First-principles data

[r²SCAN] Si4Ge3Sn (space group Pmm2), +4.5% biaxial strain in the (010) plane, other dimensions held: strain-induced change in total energy = 49.91 meV/atom, mean biaxial stress (tension positive) = 7.215 GPa
[r2SCAN+D3(BJ)] Ga5Al3Se5S3 (space group P3m1), +1.5% uniaxial strain along [1-100]: strain-induced change in total energy = 1.538 meV/atom, longitudinal stress in uniaxial tension (+) or compression (−) = 1.489 GPa
[PBEsol] MoPd₈ (space group I4/mmm, no. 139), +1.5% biaxial strain in the (001) plane: strain-induced change in total energy = 4.310 meV/atom, mean biaxial stress (tension positive) = 3.035 GPa
[MEAM (force field)] MnCo₇ (space group Fm3̄m, no. 225), +2% biaxial strain in the (001) plane: strain-induced change in total energy = 6.532 meV/atom, mean biaxial stress (tension positive) = 4.540 GPa
[PET-MAD-S 1.6 (machine-learned potential)] Ir₂Ni₂Ge₃Si (space group Pm, no. 6), +3% biaxial strain in the (010) plane: strain-induced change in total energy = 17.88 meV/atom, mean biaxial stress (tension positive) = 6.313 GPa
[BEEF-vdW] CdZn₂O₃ (space group P3m1, no. 156), +2.25% biaxial strain in the (10-10) plane, other dimensions held: strain-induced change in total energy = 10.15 meV/atom, mean biaxial stress (tension positive) = 5.159 GPa
[rigid-ion Morse (force field)] ilmenite-type MgGeO₃ (space group R3̄, no. 148), +0.5% uniaxial strain along [0001]: strain-induced change in total energy = 0.211 meV/atom, longitudinal stress in uniaxial tension (+) or compression (−) = 1.344 GPa
[PET-OMat-S (machine-learned potential)] Ni₂AuZn (space group I4/mmm, no. 139), -2.25% biaxial strain in the (001) plane, other dimensions held: strain-induced change in total energy = 14.45 meV/atom, mean biaxial stress (tension positive) = -8.226 GPa
[r²SCAN] low-temperature monoclinic BaBiO₃ (space group P2₁/c, no. 14), +2% biaxial strain in the (001) plane: strain-induced change in total energy = 8.846 meV/atom, mean biaxial stress (tension positive) = 4.468 GPa
[PET-MAD-S 1.6 (machine-learned potential)] Pb5SSe4 (space group C2/m), +1% biaxial strain in the (001) plane: strain-induced change in total energy = 1.473 meV/atom, mean biaxial stress (tension positive) = 0.804 GPa
[MACE-MPA-0 (machine-learned potential)] LaFeSi₃ (space group I4mm, no. 107), -1.5% uniaxial strain along [110]: strain-induced change in total energy = 1.809 meV/atom, longitudinal stress in uniaxial tension (+) or compression (−) = -2.308 GPa
[r²SCAN] Ge₆SnSi₃C₆ (space group Pm, no. 6), +2% biaxial strain in the (001) plane (remark: doubtful: two programs disagree under PBEsol): strain-induced change in total energy = 12.18 meV/atom